Bi_2 on clean C54 TiSi2(001), lowest form found, including any reaction with the surface
functional: RPBE
remark: the same calculation in r2SCAN+rVV10 missed its lab check; it reacts with the surface, and a lower structure may well be missing; the thin slab distorts; the surface is metastable, as it has a lower form
per-atom dissociation energy of the supported cluster into isolated adatoms: -0.33 eV
mean adsorption energy per atom relative to free atoms (positive = exothermic): 2.67 eV

adsorbed 3-atom Sb cluster on hydroxylated monoclinic-phase HfO2(-111) carrying 2.3 terminal and 2.3 bridging OH per nm², lowest form found, unreacted with the surface
functional: GGA-PBEsol
remark: the same calculation in r2SCAN+rVV10 missed its lab check
per-atom dissociation energy of the supported cluster into isolated adatoms: 1.48 eV
single-atom removal energy, referenced to an isolated adatom on the surface: 1.93 eV
mean adsorption energy per atom relative to free atoms (positive = exothermic): 2.38 eV

nickel cluster (n = 6) on a bare RuO2(110) substrate, lowest form found, unreacted with the surface
functional: GGA-PBEsol
remark: the same calculation in r2SCAN+rVV10 missed its lab check; includes a change of the slab's own moment; rests on an intact structure that is metastable against reacting with the surface; the slab's magnetism may be an artefact
per-atom dissociation energy of the supported cluster into isolated adatoms: 0.71 eV
single-atom removal energy, referenced to an isolated adatom on the surface: 0.37 eV

a 3-atom In cluster on Mo(110), with half a layer of O in threefold hollows (2×1), lowest form found, unreacted with the surface
functional: r2SCAN+rVV10
remark: this method missed its lab check
per-atom dissociation energy of the supported cluster into isolated adatoms: 0.11 eV
single-atom removal energy, referenced to an isolated adatom on the surface: 0.17 eV
mean adsorption energy per atom relative to free atoms (positive = exothermic): 2.85 eV